Simulation summary

formula & space group & system & functional & remark & result \\
\hline
In4GaP4Sb & Cm & Se substituting for P (site 2 of 4), 1 in 12 & DFT (PBEsol) & - & ΔE$_{sub}$ 0.19 eV \\
Cd6Se4TeS & C222 & - & DFT-LDA & doubtful: it includes the strain energy of another functional's geometry & mixing energy relative to Cd$_3$Se$_2$Te and Cd$_3$Se$_2$S in the I-4m2 structure 1.649 meV/atom \\
In$_4$S$_2$Se$_3$Te & - & neutral Te antisite on the S site (site 1 of 2) in a sheet, 20-atom supercell, elemental reference states & r²SCAN+SOC & doubtful: it includes the strain energy of another functional's geometry & E$_f$ 0.81 eV \\
HfTa2Mn3 & P4/mmm & (110) surface, 6.5 Å film & HSE06 hybrid DFT & - & theoretical E$_{gap}$ 0.00 eV \\
rhombohedral Ba$_4$N$_2$F & R-3m & substitutional As on the N site, substituted fraction x = 1/8 & r²SCAN+rVV10 & - & density of states within about 0.4 eV of the Fermi energy 0.261 states/eV per atom \\
orthorhombic YWO$_4$ (010) surface & Cmmm & 13.8 Å thick & DFT (PBEsol) & - & specific surface energy 0.61 J m-2 \\
orthorhombic TaWMoP$_3$ & Pmm2 & - & DFT (PBEsol) & - & density of states within about 0.4 eV of the Fermi energy 0.362 states/eV per atom \\
trigonal Y$_3$Al$_4$Ge$_2$ & P31m & neutral N interstitial defect, 27-atom supercell, elemental reference states & r2SCAN meta-GGA & - & E$_f$ -2.21 eV \\
MgLa$_2$Ga$_2$ & - & (100)-oriented film, ~8 Å thick, indexed on the ordered crystal's axes, outermost Ga replaced by Si & vdW-DF-cx & - & work function 2.69 eV \\
orthorhombic TaW$_3$S$_8$ & Imm2 & - & rVV10 & - & density of states within about 0.4 eV of the Fermi energy 0.258 states/eV per atom \\
Ca2Au3InGa4 & P-4m2 & Zn substituting for In, 1 in 4 & MACE-MPA-0 (machine-learned potential) & - & ΔE$_{sub}$ -0.14 eV \\
monoclinic Rb$_2$Te$_5$ (110) surface & C2/m & 20.2 Å thick & HSE06 hybrid DFT & - & IP 3.86 eV \\